Simulation summary

| Formula | Symmetry | System | Method | Result | lab value |
|---|---|---|---|---|---|
| orthorhombic MgHN | #40 | point defect O_N, 1/16 substitution | GGA-PBEsol | calculated widest DOS gap near the Fermi level E_F 2.099 eV; calculated gap between the highest occupied and lowest unoccupied levels 0.000 eV | - |
| rhombohedral zirconium(IV) nitride | #166 | point defect C_N (3-fold site), 1/28 substitution | GGA-PBEsol | calculated widest DOS gap near the Fermi level E_F 0.944 eV; calculated gap between the highest occupied and lowest unoccupied levels 0.000 eV | undoped Zr3N4 (cubic (c-Zr3N4), I-43d): band gap 1.6 eV |
| MgB4 | Pnma | N substituting for B (4-fold site), 1 in 32 | SCAN+rVV10 | calculated widest DOS gap near the Fermi level E_F 0.549 eV; calculated gap between the highest occupied and lowest unoccupied levels 0.549 eV | - |
| monoclinic CdI3 | #5 | point defect V_Cd^0, simulation box of 32 atoms | DD-r²SCANH | calculated widest DOS gap near the Fermi level E_F 2.276 eV; calculated gap between the highest occupied and lowest unoccupied levels 2.276 eV | - |
| rhombohedral CsInF3 | #148 | point defect V_F^0, simulation box of 30 atoms | r²SCAN | calculated widest DOS gap near the Fermi level E_F 1.439 eV; calculated gap between the highest occupied and lowest unoccupied levels 0.508 eV | - |
| tetragonal BaH5O3Br | #129 | - | DD-RSH-CAM | calculated widest DOS gap near the Fermi level E_F 8.071 eV; calculated gap between the highest occupied and lowest unoccupied levels 8.071 eV | - |
| rhombohedral In2GaAl4As7 | #160 | point defect Ga_i^0, simulation box of 42 atoms | HSE06 | calculated widest DOS gap near the Fermi level E_F 1.154 eV; calculated gap between the highest occupied and lowest unoccupied levels 0.000 eV | - |
| monoclinic ZnTiNb2O8 | #3 | - | r²SCAN | calculated widest DOS gap near the Fermi level E_F 2.968 eV; calculated gap between the highest occupied and lowest unoccupied levels 2.968 eV | - |
| wurtzite magnesium selenide | #186 | point defect Ir_Mg, Ir doping level: 6.25% | PBE0 | calculated widest DOS gap near the Fermi level E_F 2.870 eV; calculated gap between the highest occupied and lowest unoccupied levels 2.870 eV; total magnetic moment per cell 3 μ_B; max. atomic spin moment m_s 1.934 μ_B | undoped MgSe (zinc blende, F-43m): band gap 4.05 eV (300 K) |
| monoclinic ordered Ga0.4Al0.6As | #8 | point defect V_As^0 (site 1 of 5), simulation box of 30 atoms | WC | calculated widest DOS gap near the Fermi level E_F 0.627 eV; calculated gap between the highest occupied and lowest unoccupied levels 0.000 eV | - |
| monoclinic Ga5P3Se3 | #6 | point defect Te_Se (2-fold site), 1/9 substitution | HSE06 | calculated widest DOS gap near the Fermi level E_F 1.105 eV; calculated gap between the highest occupied and lowest unoccupied levels 1.105 eV | - |
| tetragonal SrCu2O2 | #141 | - | HSE06 | calculated widest DOS gap near the Fermi level E_F 3.231 eV; calculated gap between the highest occupied and lowest unoccupied levels 3.231 eV | band gap 3.2 eV (p-type) |
| rhombohedral Sr2CuO2Cl | #166 | point defect V_Cl^0, simulation box of 24 atoms | GGA-PBEsol | calculated widest DOS gap near the Fermi level E_F 0.936 eV; calculated gap between the highest occupied and lowest unoccupied levels 0.249 eV | - |
| tetragonal LaAgOSe | #129 | point defect H_i^0, simulation box of 32 atoms | GGA-PBEsol | calculated widest DOS gap near the Fermi level E_F 1.238 eV; calculated gap between the highest occupied and lowest unoccupied levels 0.000 eV | - |
| Ga8P7As | P3m1 | - | HSE06 | calculated widest DOS gap near the Fermi level E_F 1.872 eV; calculated gap between the highest occupied and lowest unoccupied levels 1.872 eV | - |
| rhombohedral La3YO6 | #148 | point defect Zr_La, 1/12 substitution | HSE06 | calculated widest DOS gap near the Fermi level E_F 3.967 eV; calculated gap between the highest occupied and lowest unoccupied levels 1.085 eV; total magnetic moment per cell 1 μ_B; max. atomic spin moment m_s 0.053 μ_B | - |
| monoclinic NaFeSe2O8 | #12 | point defect H_O (site 3 of 3), 1/24 substitution | r²SCAN+rVV10 | calculated widest DOS gap near the Fermi level E_F 1.511 eV; calculated gap between the highest occupied and lowest unoccupied levels 0.047 eV | - |
| hexagonal Mo3VS6Se2 | #187 | point defect Mo_S^0 (site 2 of 3), simulation box of 36 atoms | HSE06 | calculated widest DOS gap near the Fermi level E_F 0.362 eV; calculated gap between the highest occupied and lowest unoccupied levels 0.362 eV; total magnetic moment per cell 5 μ_B; max. atomic spin moment m_s 2.141 μ_B | - |
| hexagonal lanthanum indate | #194 | point defect Sr_La, 1/6 substitution | r²SCAN+D3(BJ)-ATM | calculated widest DOS gap near the Fermi level E_F 2.656 eV; calculated gap between the highest occupied and lowest unoccupied levels 0.000 eV | - |
| monoclinic K2PdSe2 | #12 | - | GGA-PBEsol | calculated widest DOS gap near the Fermi level E_F 0.774 eV; calculated gap between the highest occupied and lowest unoccupied levels 0.774 eV | - |
| In2GaAlP4 | Pc | neutral P vacancy (next to 1 Al, 2 Ga and 1 In), 32-atom cell | GGA-PBEsol | calculated widest DOS gap near the Fermi level E_F 0.500 eV; calculated gap between the highest occupied and lowest unoccupied levels 0.000 eV | undoped Al0.25Ga0.25In0.5P (alloy, F-43m): band gap 2.25 eV (disordered alloy, at direct-indirect crossover composition) |
| cubic CrAsSe | #198 | point defect H_i^0, simulation box of 24 atoms | r²SCAN | calculated widest DOS gap near the Fermi level E_F 0.776 eV; calculated gap between the highest occupied and lowest unoccupied levels 0.776 eV | - |
| ZnSiPAs | I212121 | - | HSE06 | calculated widest DOS gap near the Fermi level E_F 1.803 eV; calculated gap between the highest occupied and lowest unoccupied levels 1.803 eV | - |
| In3Ga2P5 | C2 | - | DD-RSH-CAM | calculated widest DOS gap near the Fermi level E_F 1.803 eV; calculated gap between the highest occupied and lowest unoccupied levels 1.803 eV | - |